Calculated properties

| Formula | Symmetry | System | Method | r2SCAN molecular adsorption energy of H₂S [eV] |
|---|---|---|---|---|
| Pd₃AsS₅(001) surface | P2₁2₁2₁ | - | DFT-r2SCAN | -0.16 |
| NiAs-type PtBi | P63/mmc | (10-10) surface | DFT-r2SCAN | -0.22 |
| zvyagintsevite (Pd₃Pb) | - | (111) facet | DFT-r2SCAN | -0.72 |